DFT results

Q: What does rVV10 give for rhombohedral SiSbSe3 (R-3, rhombohedral)?
A: The shear modulus (VRH average) is 14.74 GPa, the Hill Young's modulus E_H is 38.10 GPa, the elastic stiffness constant C11 is 75.02 GPa, the elastic stiffness constant C12 is 28.55 GPa and the elastic stiffness constant C13 is 15.40 GPa.

Task: estimate the r2SCAN+rVV10 result for tetragonal HfNi2Ge2 (I4/mmm, tetragonal).
Answer: average volume per atom 14.3 Å³ per atom

Q: What does PBEsol give for a (110)-oriented surface of cubic CrNaCs2F6 (Fm-3m, cubic) (9.2 Å thick film)?
A: The electron affinity χ is 2.65 eV.

Q: What does r2SCAN give for I_S (site 2 of 2) in orthorhombic GdPS (Pnma, orthorhombic) (1 in every 16 substituted) (remark: doubtful)?
A: The net magnetic moment of the simulation cell (spin only) is 112.1 μ_B and the largest local magnetic moment (spin contribution) is 7.037 μ_B.

Q: What does MACE-MPA-0 (machine-learned potential) give for neutral Va_Ge in orthorhombic La2GeS5 (Pbam, orthorhombic) (32-atom supercell, elemental reference states)?
A: The energy of formation is 2.08 eV.

Q: What does r2SCAN give for the (11-20) surface of AgInSeTe (R3m) (6.7 Å film)?
A: The surface energy is 0.22 J/m2.

Q: What does PBEsol give for a (100) film of CrNa3O4 (around 10 Å in thickness, indices relative to the ordered structure's axes, outermost O exchanged for S)?
A: The net magnetization is 0.12 μB/atom.

Task: estimate the PBEsol result for orthorhombic Sn2GeSiO8 (Imm2, orthorhombic).
Answer: average volume per atom 10.4 Å³ per atom

Q: What does WC give for the (101) surface of Sc4Zr5 (I4/mmm) (8.1 Å film) (remark: doubtful: it includes the strain energy of another functional's geometry)?
A: The surface energy is 1.63 J/m2.

Q: What does r2SCAN+D3(BJ) give for Ba_Ca in monoclinic Pd2CaP2 (P2/m, monoclinic) (1 in every 6 substituted)?
A: The electronic DOS in a window of about ±0.4 eV centered on the Fermi energy is 0.333 states/eV per atom.

Task: estimate the HSE06 result for Ga_Co in tetragonal cobalt distannide (I4/mcm, tetragonal) (1 in every 8 substituted) (remark: doubtful: it includes the strain energy of another functional's geometry).
Answer: ΔE_sub 0.31 eV

Task: estimate the HISS result for a (100)-oriented surface of tetragonal NiCu2AsS4 (I-42m, tetragonal) (5.2 Å thick film).
Answer: WF 5.58 eV

Q: What does TM give for Hf8C2N3 (C2/m) (remark: doubtful: it includes the strain energy of another functional's geometry)?
A: The E_form is -1.21 eV/atom.

Q: What does HSE06 give for a neutral Ga-on-P antisite (next to 4 Al) in Ga2Al3P3Sb2 (Imm2) (30-atom cell) (remark: doubtful)?
A: The theoretical largest energy gap near the Fermi level is 0.624 eV, the net magnetic moment of the simulation cell (spin only) is 0.500 μ_B and the largest local magnetic moment (spin contribution) is 0.070 μ_B.

Q: What does r2SCAN give for the (10-10) surface of Pb2CdSe3 (P-3m1) (7.3 Å film)?
A: The electron affinity χ is 3.84 eV.

Task: estimate the r2SCAN result for Ta16Nb4C15S (Cm).
Answer: unit cell dimension a 14.05 Å, cell length b 8.998 Å and length of lattice vector c 9.973 Å